| Compound | Symmetry | System | Theory | Remark | Result |
|---|---|---|---|---|---|
| Ru in place of Ti at the coincidence-lattice heterointerface of C54 TiSi2(001) and Si-terminated 3C-SiC(111) | - | 0.59 nm² per solute atom, 3:7 coincidence of surface unit cells, 10.7° in-plane rotation, strain in SiC of 1.6% and 1%, a-axis shortest and c-axis longest | r²SCAN | this method missed its lab check; an idealized interface, with no sites tried inside the SiC | free-surface minus interface segregation energy per solute atom (Rice-Wang, negative = embrittling), with the solute on the TiSi2 fracture surface 0.40 eV; segregation-induced change in W_sep per unit area (solute staying on the TiSi2 fracture surface) 0.11 J/m^2 |
| InGaZnO4 (IGZO) | P2/m | Si_Ga-v_In associate, cation-ordered model, 6-fold O-coordinated In site, mean neighbour distance 2.19 Å, spin moment 1 μB at charge -1 and 0 μB at charge -2 | HSE06 | - | ΔQ (-1/-2) 3.07 amu^½ Å; ΔR_max between charge states -1 and -2 0.19 Å |
| elementary step CH3OH* → CH3O* + H* on CO-covered Ru(10-15) with 8.9 preadsorbed CO per nm² | - | slab cell with a surface area of 1.35 nm² | harmonic transition-state theory on RPBE//rev-vdW-DF2 | the layer rearranges into a higher form than its reference, and a lower one may exist; the search may have missed a lower arrangement of the layer; any barrier to entering the layer is left out | log10 of the reactive sticking coefficient at 300 °C, neglecting site blocking by the layer -10.8 |
| β-Si3N4(0001) with 6.0 OH and 6.0 NH per nm² | - | reaction O-H* + InMe3 → O-InMe2* + CH4 (first ligand exchange), 1.50 nm² cell | transition-state theory on HSE06-D3(BJ)//r2SCAN+rVV10 with a CCSD(T) cluster correction | r2SCAN+rVV10 missed its lab check on barriers | common logarithm of the reaction rate in s⁻¹ per open site under 1 Torr of reactant gas at 100 °C 2.6; common logarithm of the reaction rate in s⁻¹ per open site under 1 Torr of reactant gas at 200 °C 2.3; common logarithm of the reaction rate in s⁻¹ per open site under 1 Torr of reactant gas at 300 °C 2.1; common logarithm of the reaction rate in s⁻¹ per open site under 1 Torr of reactant gas at 400 °C 2.0; common logarithm of the rate coefficient in s⁻¹ for reaction from the adsorbed state at T = 100 °C 3.9; common logarithm of the rate coefficient in s⁻¹ for reaction from the adsorbed state at T = 200 °C 5.9 |